pristine platinum (111) substrate, surface Pt atom (bonded to 9 Pt, and to C and O of the adsorbate; 0.4 Å above the adsorbate-free surface's top heavy atom) beside the adsorbed product of the step OMe* → O* + CH3* (earlier: OMe is adsorbed alone), at a coverage of 0.94/nm²
functional: RPBE ΔSCF on r²SCAN+rVV10 geometries
remark: the program warned about the relaxation's electronic state; the product may have lower forms
EB(Pt 4f7/2) (EF = 0, calibrated to one experimental line): 71.68 eV
XPS chemical shift of Pt 4f7/2 from the substrate component: 0.62 eV

Ti substituting for Al at the coincidence interface of RuAl(110) with Ta-terminated WC-type TaN(0001), one solute atom per 1.51 nm², matched at 6:10 surface cells, rotated by 24.7°, TaN strained by 1.6% and -0.5%
functional: RPBE
remark: not checked against measurements; an idealized interface, with no sites tried inside the TaN
ΔE_seg for the lowest-energy segregation site, bulk RuAl substitutional reference (negative = attractive): 0.00 eV

reaction Ru(Me-amd)2(CO)2* → Ru(CH3NC(CH3)NCH2)(Me-amd)(CO)2* + H* on Ru(0001) precovered with 5.7 CO per nm², 1.59 nm² cell, Me-amd: N,N'-dimethylacetamidinate
functional: rev-vdW-DF2
remark: this method missed its lab check on clean surfaces' barriers
energy barrier for the surface reaction from the adsorbed initial state: 0.53 eV
saddle-point energy with respect to the gaseous reactant: -4.03 eV

acetylacetone (enol) adsorbed on fluorinated bixbyite Y2O3(111), with 9.3 F per nm², not dissociated, surface concentration 0.52E14 cm-2
functional: RPBE-D3//r²SCAN+rVV10
remark: not checked against measurements; one of several forms of this termination; at best metastable, as a reacted form is lower in r2SCAN+rVV10
adsorption energy (negative if bound): -0.42 eV

gas-phase dissociative ionization e⁻ + Ti(NMe2)3(SMe) → Ti(NMe2)2(SMe) + NMe2⁺ (rearranged) + 2 e⁻
functional: r²SCAN-D4//ωB97X-D3(BJ)
remark: not checked against measurements
thermodynamic threshold energy at 0 K: 9.37 eV

hydroxylated α-cristobalite SiO2(101) (single silanols, 4.9 OH/nm²), band of the antisymmetric C-H stretch of CH3 bonded to Si (6 modes per cell) at the reacting site before the step O-SiMe3* + SiH2(NEt2)2 → O-SiH2(NEt2)* + SiMe3(NEt2) (earlier: SiMe3(NMe2) binds at O-H and loses NMe2 as HNMe2), cell area 1.6 nm²
functional: r²SCAN+rVV10
mean bond length ⟨r⟩ of the stretching bonds: 1.095 Å
axial component of the bond's Cartesian interatomic force constant: 30.0 eV/Å²

the aqueous conversion of [Sn(C3H2O4)(OH)3(H2O)]⁻ (distorted octahedral, singlet, ligand bound by 2 carboxyl O) to [Sn(C3H2O4)(OH)3(H2O)2]⁻ (octahedral, singlet, ligand bound by 1 carboxyl O), balanced by liquid water; ligand, in any protonation state: malonate
functional: PBE0-D3(BJ)/SMD//B3LYP-D4 with no outer waters
remark: not checked against measurements
ΔG⦵ at 25 °C: 27.4 kJ mol⁻¹

monoclinic HfO2, pair made of lanthanum on the hafnium site and nitrogen on the oxygen site (La_Hf–N_O), charge state -1, total spin 1/2, O site with CN = 4 (avg. O–Hf 2.20 Å), point group ≈ C1
functional: PBEsol on HSE06 geometries
remark: this charge is never the stable one
sum of Hf atomic spin populations: 0.00 electrons
sum of La atomic spin populations: 0.06 electrons
sum of N atomic spin populations: 0.70 electrons
sum of O atomic spin populations: 0.24 electrons

TiSi (Pnma), K migration by the vacancy mechanism, on Si's site, paired with a vacancy of Si, axes b < c < a
functional: RPBE on r²SCAN geometries
remark: not checked against measurements; an upper bound; activation energies built on it missed their lab check
Em along [010]: 2.21 eV
upper limit of the migration energy within the (100) plane: 4.07 eV
upper bound on the 3D migration barrier: 4.26 eV
highest saddle-point energy for solute jumps, relative to the most stable solute–vacancy pair: 2.19 eV

the gas-phase addition MoO2(acac)2 + HCHO → Mo(HCOO)(acac)2(OH), acac: acetylacetonate
functional: PBE0-D3(BJ)//ωB97X-D3(BJ)
remark: not checked against measurements
TS enthalpy at 298 K vs. separated reactants (triplet path, step 2 of 2): 139.0 kJ mol⁻¹

HO2⁻ (O-O intact) cleavage of the Ti-N bond of TiF3-NHTi(OH)3 in aqueous solution, a cluster model of the oxidised surface of Ti nitride, plus 3 explicit H2O, etchant conc. 1 M, route beginning with attachment of the incoming group to the metal
functional: r²SCAN-D4/SMD//B3LYP-D4
remark: this method missed its lab check; the metal has fewer neighbors than in many solids, so may react far more easily than its film; the metal may hold too few waters; ωB97M-V's barriers on metals are below measured ones; forms with a further bridge, which can be much lower, were left out
ΔG‡(25 °C, largest rise from reactants or any earlier minimum): 28.9 kJ mol⁻¹
per-bond log10 TST rate (rate in s⁻¹) for 1 M etchant at T = 25 °C: 7.7

lone Ag adatom at a square-microfaceted A step on Zr(0001)
functional: transition-state theory on r²SCAN+rVV10 with PBEsol's prefactor
remark: this method missed its lab check on barriers; the slab's magnetism may be an artefact
rate constant k(25 °C) per path for descent of the step by hopping: 1200 s⁻¹
rate constant k(100 °C) per path for descent of the step by hopping: 78000 s⁻¹
rate constant k(250 °C) per path for descent of the step by hopping: 9.4e+06 s⁻¹
rate constant k(400 °C) per path for descent of the step by hopping: 1.3e+08 s⁻¹

a regular Al-O bond near the interface of amorphous Al2O3 on monolayer MoS2, 2.1 Å into the amorphous Al2O3 from interface 1, total charge 0, reaction: Al-O + H2 → Al-H + H-O
functional: HISS + transition-state theory with a kT/h prefactor
remark: one path at one site in one model; may include a change elsewhere in the stack; the end differs between HSE06 and r2SCAN; not checked against measurements
decadic logarithm of the ZPVE-corrected rate constant of the reverse reaction in s⁻¹ at 125 °C: -5.1
decadic logarithm of the ZPVE-corrected rate constant of the reverse reaction in s⁻¹ at 400 °C: 2.5

gas-phase dissociative electron attachment e⁻ + SiCl3(hmds) → SiCl3⁻ + hmds, hmds: bis(trimethylsilyl)amido
functional: PBE0-D3(BJ)//ωB97X-D3(BJ)
remark: not checked against measurements
thermodynamic threshold energy at 0 K: 1.85 eV

HfZrO4 (Pc), Mg on Hf's site next to interstitial H, net spin 1 μB at charge -2 and 0 μB at charge -3
functional: HISS
remark: one charge is never the lowest (negative U); the pair isn't bound at some charges; one vibration describes it poorly; the host also self-traps holes; such values missed their lab check
emission linewidth at 0 K for hole capture by the -3 charge state: 0.54 eV

amorphous In-Ga mixed oxide with a molar In-to-Ga ratio of 1:2, O atom (bonded to 3 Ga; 2.44 Å from the defect) at an O vacancy with two H 3.5 and 4.1 Å away (charge 0; as two H on metals; the missing O was bonded to 1 In and 2 Ga; the metals nearest to the vacant site are Ga at 2.0 Å, In at 2.0 Å, Ga at 2.3 Å, In at 3.0 Å and In at 3.5 Å)
functional: LAK on r²SCAN geometries
remark: such values missed their lab check; a learned potential made the glass
C_Q(¹⁷O): 3.79 MHz

amorphous In-Zn mixed oxide with a molar In-to-Zn ratio of 1:3, In atom (bonded to 4 O; 2.81 Å from the defect) at interstitial H (charge +1; as a hydroxyl; nearest metals Zn at 2.3 Å, Zn at 2.4 Å, In at 2.6 Å, In at 2.8 Å and In at 2.9 Å)
functional: HSE06 on r²SCAN geometries
remark: such values missed their lab check, which had only other elements; a learned potential made the glass
C_Q(¹¹⁵In): 300 MHz

OH-terminated β-Ga2O3(010) with 5.8 terminal and 5.8 bridging hydroxyls per nm², C atom (in C2H6GaO; bonded to 3 H and Ga) of the adsorbed product of the step O-GaMe2* + N2O → O-GaMe(OMe)* + N2 (earlier: GaMe3 binds at O-H and loses Me as CH4), at a coverage of 0.73/nm²
functional: HSE06 ΔSCF on r²SCAN+rVV10 geometries
remark: not checked against measurements; the product may have lower forms
C 1s core-level shift relative to C bonded to 3 H and Ga in gas-phase GaMe3: 0.13 eV

a-GeS2, reaction S-S + H2O → S-OH + H-S of one molecule with one S-S bond, at one 2.06 Å bond picked as typical, with the attacked S bonded to 1 S and 1 Ge, and the leaving S to 1 S and 1 Ge at an angle of 102° to the bond, with the molecule beside it, before it reacts
functional: r²SCAN+rVV10
remark: a learned potential made the glass
net Bader charge of the sulfur atom under attack: -0.32 e
QTAIM charge of the leaving S atom: -0.31 e
net Bader charge on the reacting molecule's O: -1.25 e
transferred-H Bader charge: 0.62 e

wurtzite InN (P6_3mc), interstitial lithium (Li_i)
functional: r2SCAN
Bader charge on Li for defect charge state q = +1: 0.86 e

gaseous Ti(NMe2)3(SMe), name: tris(dimethylamido)(methanethiolato)titanium
functional: ωB97X-D3(BJ)
stockholder (Hirshfeld) charge on Ti: 0.44 e
lowest Hirshfeld charge on a single dimethylamido ligand: -0.08 e
highest Hirshfeld charge on an NMe2 ligand: -0.05 e
Hirshfeld partial charge on the methanethiolato ligand: -0.22 e

dissociation of adsorbed AlF2 into AlF* and F* on Al-terminated NiAl(100)
functional: r²SCAN+rVV10//rev-vdW-DF2
remark: this method puts whole depositions too far uphill
reaction energy E_rxn, non-interacting separate adsorbates: -0.34 eV

B4 ZnO, pair made of sulfur on the oxygen site and a missing oxygen atom (S_O–v_O), charge +1, spin 1/2, about Cs symmetry, nucleus: O with 4 Zn at 1.94 to 1.99 Å, 4.73 Å from the atom with the most spin, mean of 2 alike
functional: r²SCAN on HSE06 geometries
remark: this charge is never the stable one; in a test radical the isotropic part was over 25% off the all-electron value
isotropic ¹⁷O hyperfine constant A_iso: -13.9 MHz
¹⁷O dipolar hyperfine coupling T (A∥ = a_iso + 2T): -3.75 MHz

MoBr4* + H* → MoBr3* + HBr* on Si-terminated Mo3Si(110) with a H precoverage of 14.8 per nm², surface cell area 1.35 nm²
functional: harmonic transition-state theory on r²SCAN+rVV10//rev-vdW-DF2
remark: the same calculation in rev-vdW-DF2 missed its lab check on clean surfaces' barriers; the layer rearranges into a higher form than its reference, and a lower one may exist; an adsorbed state may be short-lived; the barrier may be too high, as the path starts above the reactants' lowest state; may be too fast, as any rise to the separated fragments isn't counted
log₁₀(k1/s⁻¹), forward step, per site with θ = 1 for each adsorbed reactant, T = 200 °C: -9.1
log₁₀(k1/s⁻¹), forward step, per site with θ = 1 for each adsorbed reactant, T = 300 °C: -5.2
log₁₀(k1/s⁻¹), forward step, per site with θ = 1 for each adsorbed reactant, T = 400 °C: -2.4

AlI3 adsorbed on Al/Co-terminated CoAl(110) precovered with 3.3 CH2CHCH2 per nm², 0.91 nm² cell
functional: rev-vdW-DF2
minimum adsorbate–surface Al–Co distance: 2.34 Å
shortest bond between an Al atom of the adsorbate and an Al atom of the surface: 3.11 Å
minimum adsorbate–surface I–Co distance: 2.64 Å
longest Al–I bond in the adsorbed species: 2.75 Å

amorphous In-Ga mixed oxide with a molar In-to-Ga ratio of 1:5, O atom (bonded to 2 In and 1 Ga; 3.51 Å from the defect) at interstitial H (charge -1; as a hydroxyl; nearest metals Ga at 2.3 Å, Ga at 2.8 Å, Ga at 2.8 Å, Ga at 2.8 Å and Ga at 3.2 Å)
functional: HSE06 on r²SCAN geometries
remark: such values missed their lab check; a learned potential made the glass; the structure isn't a minimum in HSE06; metals trap two of the electrons, and in HSE06 such forms are almost never as stable as charge +1
C_Q(¹⁷O): 5.74 MHz

amorphous Al2O3 film between (110)-oriented molybdenum electrodes, Al atom (bonded to 2 O at 1.88 Å and 4 Mo at 2.66 to 3.09 Å; 2.2 Å into the amorphous Al2O3 from the electrode's outer plane) in a stack
functional: LAK ΔSCF on r²SCAN geometries
remark: atoms' shifts narrowly missed their lab check; one small model of the interface; the stack has a lower, rebuilt form; the oxide's binding energies are probably too high
Al 2p core-electron binding energy (CEBE) from the Fermi level, with one-line calibration to experiment: 73.73 eV

m-ZrO2, pair made of magnesium on the zirconium site and magnesium on the zirconium site (Mg_Zr–Mg_Zr), net charge -2 e
functional: r2SCAN
Bader charge on a single O atom at 1.2 Å from the defect centre: -1.42 e
Bader charge on a single O atom at 1.9 Å from the defect centre: -0.73 e
Bader charge on a single O atom at 2.4 Å from the defect centre: -1.34 e
Bader charge on a single O atom at 2.7 Å from the defect centre: -1.39 e
Bader charge on a single O atom at 2.9 Å from the defect centre: -1.35 e
average Bader charge of 2 O atoms 3.0 Å from the defect center: -1.35 e

vacuum-separated ZrO2 (-111) slab containing 6 cation layers and constructed from the monoclinic structure (space group P21/c), with 2 H2O taken up on each face, doped with 1 Ge for Zr per 44 Å² cell, dopants in the outermost cation layer
functional: LDA on r²SCAN+rVV10 geometries
remark: not checked against measurements; sensitive to the arrangement of H
change in the vacuum level difference across the slab relative to the undoped slab (surface closer to the dopants minus surface farther away): -0.47 eV

SiCl2I2(ads) → SiCl2I(ads) + I(ads) on CoSi2(110) with mixed Co/Si termination
functional: RPBE//rev-vdW-DF2
energy barrier for the surface reaction from the adsorbed initial state: 0.39 eV
saddle-point energy with respect to the gaseous reactant: 0.47 eV

wurtzite AlN (P6_3mc), pair made of germanium on the aluminum site and a missing aluminum atom (Ge_Al–v_Al), charge 0, spin 1, about C1 symmetry, nucleus: Ge with 4 N at 1.79 to 1.90 Å, part of the defect, 3.75 Å from the atom with the most spin
functional: HSE06
remark: the isotropic part lacks core polarization
isotropic ⁷³Ge hyperfine constant: 0.33 MHz
⁷³Ge dipolar hyperfine constant T (A∥ = a_iso + 2T): 0.03 MHz

4H-SiC, pair made of arsenic on the silicon site and a missing silicon atom (As_Si–v_Si), hexagonal and quasi-cubic Si sites, net spin 1 μB at charge -2 and 0 μB at charge -3, metastable configuration at charge -2
functional: r²SCAN + one-dimensional multiphonon theory with HSE06 coupling
remark: such values missed their lab check badly, and real capture can be far faster
direct multiphonon electron capture cross-section at 300 K, charge state -2: 1.6e-20 cm²